transition-state theory on r²SCAN+rVV10 run on H/Si(001)-(2×1), H-covered everywhere but the reaction site, reaction Br* + H* → HBr(g) (recombinative desorption) at the two atoms of one dimer (Si-Br and Si-H), 2.36 nm² surface cell (remark: this method missed its lab check on barriers; a lower path may exist; the products lie above the transition state) finished: log10 of the rate constant of crossing the barrier in s⁻¹ (400 °C) = -7.9, log10 of the rate constant of crossing the barrier in s⁻¹ (600 °C) = -2.8, log10 of the rate constant of crossing the barrier in s⁻¹ (800 °C) = 0.5, log10 of the rate constant of crossing the barrier in s⁻¹ (1000 °C) = 2.7
transition-state theory on HSE06-D3(BJ)//r²SCAN+rVV10 with a CCSD(T) cluster correction run on α-cristobalite SiO₂(101) surface with 4.9 single silanols/nm², etch step (*NH)(*O)2SiF + HF(g) + NH3(g) → (*NH)(*O)SiF2 + *OH + NH3(g) (HF breaking the Si-O back bond, with NH3 as the proton's relay; NH in place of one of the site's O neighbours), 1.63 nm² surface cell (remark: r2SCAN+rVV10 missed its lab check on barriers; a barrierless path may exist; a lower adsorbed state, with the proton already passed, may exist; the products lie above the transition state; the saddle may be that of another motion) finished: log10 of the rate constant of crossing the barrier in s⁻¹ (from the adsorbed state, 25 °C) = -5.8, log10 of the rate constant of crossing the barrier in s⁻¹ (from the adsorbed state, 250 °C) = 2.1, log10 of the rate constant of crossing the barrier in s⁻¹ (from the adsorbed state, 600 °C) = 6.2
transition-state theory on HSE06-D3(BJ)//r²SCAN+rVV10 run on otherwise clean Si(001)-2×1, with one Ge atom in the nearest like top site that isn't bonded to the site, reaction SiH2Cl* → SiH2* + Cl* (decomposition of an adsorbed fragment; the group's Cl moves to a surface Si atom that is three or more bonds from its site, and its Si atom bonds to a surface Si atom that is two bonds from its site) at the two atoms of one dimer (Si-SiH2Cl and Si-Cl), 2.36 nm² cell (remark: r2SCAN+rVV10 missed its lab check on barriers; the path was followed in a higher electronic state) finished: log10 of the rate constant of crossing the barrier in s⁻¹ (400 °C) = 6.4, log10 of the rate constant of crossing the barrier in s⁻¹ (600 °C) = 7.7, log10 of the rate constant of crossing the barrier in s⁻¹ (800 °C) = 8.5, log10 of the rate constant of crossing the barrier in s⁻¹ (1000 °C) = 9.1